Computed values

## In3Ag5O4 (Pm), pressure: 4 GPa
DFT-PBEsol results
crystallographic density Dx: 8.358 g/cm^3
mean distance to the closest neighbouring atom: 2.126 angstrom
mean radius of the first coordination shell around the silver site: 2.322 angstrom

## InAlN2 (P3m1), +1% equibiaxial strain in (0001)
DFT-PBE results
remark: without LO-TO splitting
top zone-centre optical mode: 684 1/cm

## Na2Li2MnO4 (Cmcm)
PBE+U results
largest local magnetic moment (spin contribution): 2.960 μ_B

## LaLuGeI2, sheet, +1.2% biaxial strain in its plane
DFT-PBEsol results
reciprocal of the direction-averaged inverse hole effective mass: 0.430 m₀
strain energy: 2.146 meV per atom
avg. in-plane σ2D (tension > 0): 0.936 N/m

## niobium disilicide (Fm-3m)
PBE+rVV10L results
remark: doubtful
near-Fermi-level density of states (DOS, window half-width ≈ 0.2 eV): 0.861 states/eV per atom

## Al4Bi2AsSb (P-42m)
DFT-r2SCAN results
Debye temperature from elastic constants: 266.2 K

## YMnSi (P4/nmm)
DFT-PBEsol results
formation energy: -0.6 eV atom⁻¹

## HfWTi2O8 (Cmm2)
DFT-PBE results
magnetic moment: 0.2 μB per atom

## Li6SbAsO8 (P2)
DFT-PBEsol results
remark: doubtful
reciprocal of the direction-averaged inverse hole effective mass: 2.801 m₀

## TaWS3Te (P3m1)
PBE+D3(BJ) results
volume: 19 Å³/atom

## GaAlAs2 (P-3m1)
MACE-MPA-0 (machine-learned potential) results
volume: 19 Å³/atom

## InGa3P4 (R3m), -2.4% uniaxial strain along [1-100]
GFN1-xTB (tight binding) results
volume: 23 Å³/atom

## Al4PAs3 (Cm)
GFN1-xTB (tight binding) results
lowest zone-center optical phonon frequency (negative if imaginary): 49.36 1/cm

## ZrTaSi2 (P21/m), -1.6% uniaxial strain along [001]
DFT-PBEsol results
volume: 16 Å³/atom

## Hg2SbCl (R3m)
MACE-MPA-0 (machine-learned potential) results
formation energy: -0.2 eV atom⁻¹

## wurtzite AlAs (P63mc)
DFT-PBE results
crystallographic density Dx: 3.594 g/cm^3
mean distance to the closest neighbouring atom: 2.479 angstrom
unit cell dimension a: 4.044 angstrom
unit-cell edge length c: 6.648 angstrom
smallest separation between any aluminum atom and another atom: 2.479 angstrom
lab value: AlAs (zincblende, F-43m): density = 3.717 g/cm³ (300 K)